DFT-PBEsol gives Ta3Ru (P4/mmm) (+0.75% biaxial strain parallel to (001)) a computed band-gap energy of 0.00 eV.
SevenNet-0 (machine-learned potential) gives Ti3Cu5Al2 (P4/mmm) a shear modulus (VRH average) of 17.95 GPa, a VRH Young's modulus of 51.29 GPa, a single-crystal elastic constant C11 of 123.6 GPa, a single-crystal elastic constant C12 of 118.2 GPa, a single-crystal elastic constant C13 of 115.2 GPa and a single-crystal elastic constant C33 of 138.5 GPa.
DFT-PBEsol predicts that Ta5Mn4Ir (P4/mmm) (+1.2% uniaxial strain along [110]) has a D(E) averaged from about 0.2 eV below to about 0.2 eV above EF of 0.658 states/eV per atom, an energy difference ΔE with respect to the unstrained lattice of 1.500 meV per atom and a uniaxial stress (tension positive) of 2.687 GPa.
DFT-PBEsol predicts that KTi2PbO6 (C2/c) has a cell volume per atom of 15.7 Å³ per atom.
MACE-MPA-0 (machine-learned potential) gives Li2GeTe3 (P1) an energy per atom referenced to the Imm2 atomic arrangement of 25.75 meV per atom.
DFT-r2SCAN predicts that ordered PbHgS0.5Te1.5 (P3m1) has a cell volume per atom of 37.5 Å³ per atom.
DFT-PBEsol gives NbRhPtPd (P4mm) a formation energy per atom of -0.35 eV/atom.
DFT-r2SCAN predicts that Pt3Pd2In (Fddd) (-3% biaxial strain parallel to (001)) has a distance from platinum to the furthest atom in its first coordination sphere of 2.945 angstrom and a (001) out-of-plane strain of 4.334 %.
DFT-PBEsol predicts that KLaZrSnO6 (I-4) (+2% biaxial strain parallel to (110)) has a cell volume per atom of 13.8 Å³ per atom.
optB88-vdW predicts that Nb3Co2Al3 (P-62m) has a D(E) averaged from about 0.2 eV below to about 0.2 eV above EF of 0.683 states/eV per atom, a spin polarization P close to the Fermi level of -1.73 % and a max. atomic spin moment ms of 0.638 μ_B.
DFT-r2SCAN predicts that NaBa4Ta3O12 (Im-3m) (shear strain of +1.5% between the [110] and [001] directions) has an electron effective mass m* of 0.83 m_e.
rVV10 gives C7H9N (Fdd2) (remark: doubtful) an electron effective mass m* of 2.71 m_e.